Within vdW-DF3-opt2, the (101) facet of YScAg4 (P4/mmm, no. 123) (10.0 Å thick) is found to have a WF of 4.45 eV.